formula & symmetry & functional & remark & computed band gap [eV] & experiment \\
\hline
Tl2RhCl6 & R-3 & DFT-HSE06 & - & 0.00 & - \\
Sr$_2$YPaP$_4$ & P2/m, no. 10 & r2SCAN+rVV10 & - & 0.55 & - \\
CuAuO$_2$ & C2/m, no. 12 & DFT-HSE06 & - & 0.00 & - \\
Au$_5$GeBi & P4/mmm, no. 123 & DFT-HSE06 & - & 0.00 & - \\
CaCuIrO$_5$ & P1, no. 1 & DFT-HSE06 & - & 0.50 & - \\
Zr$_3$Ir & I$\bar{4}$2m, no. 121 & DFT-r2SCAN & - & 0.00 & band gap = 0 eV (a metal, no gap) \\
Na$_4$BaSi$_2$Se$_6$ & C2, no. 5 & DFT-HSE06 & - & 3.55 & - \\
K4NaMg3F12 & Im-3m & DFT-r2SCAN & - & 0.00 & - \\
Np$_2$PH$_2$Te & P$\bar{3}$m1, no. 164 & DFT-HSE06 & - & 0.54 & - \\
KMn5S8 & P-1 & DFT-HSE06 & - & 0.97 & - \\
Fr$_2$MgH$_4$ & I4/mmm, no. 139 & DFT-HSE06 & - & 3.67 & - \\
AgSeO3 & P21/m & DFT-HSE06 & - & 0.00 & - \\
Ba$_5$OS$_4$ & I4, no. 79 & DFT-HSE06 & - & 3.23 & - \\
Zr$_3$RuO & Cmcm, no. 63 & DFT-r2SCAN & - & 0.00 & - \\
Sr$_3$Mg$_4$Si$_4$ & Immm, no. 71 & DFT-r2SCAN & - & 0.00 & - \\
FrAgF$_5$ & Immm, no. 71 & DFT-HSE06 & - & 1.36 & - \\
Ag$_2$CdSiTeSe$_3$ & Cm, no. 8 & GW (G0W0 from r2SCAN) & - & 1.35 & - \\
Y(SH)$_2$I & P2$_1$/m, no. 11 & DFT-HSE06 & - & 3.12 & - \\
CoCr2Ti3(PO4)6 & P1 & DFT-HSE06 & - & 1.86 & - \\
TlAgUTe$_3$ & Cmcm, no. 63 & r2SCAN+rVV10 & - & 0.00 & - \\
RbCd4As2P & R-3m & r2SCAN+rVV10 & - & 0.00 & - \\
Sc5Fe2Cu & I4/mcm & DFT-r2SCAN & - & 0.00 & - \\
Sc$_2$NiAs$_2$ & P6$_3$mc, no. 186 & DFT-HSE06 & - & 0.00 & - \\
Y3NS3 & P21/c & DFT-HSE06 & - & 3.20 & - \\
Ag$_2$MgSnS$_4$ & P$\bar{4}$2m, no. 111 & DFT-HSE06 & - & 1.59 & - \\
CH$_9$Cl$_2$N$_5$ & P2$_1$/c, no. 14 & DFT-HSE06 & - & 6.28 & - \\
Ba$_2$NiPdO$_5$ & Cmc2$_1$, no. 36 & DFT-HSE06 & - & 0.00 & - \\
RbCaScF$_6$ & Imma, no. 74 & DFT-HSE06 & - & 8.09 & - \\
Ba$_2$PdSi & Amm2, no. 38 & DFT-HSE06 & - & 0.00 & - \\
ZnSiO$_3$ & Ibam, no. 72 & DFT-HSE06 & - & 5.71 & - \\
TmNiBi & F$\bar{4}$3m, no. 216 & DFT-HSE06 & 4f levels left out & 0.26 & - \\
RbYSe$_2$ & P6$_3$/mmc, no. 194 & DFT-HSE06 & - & 2.82 & - \\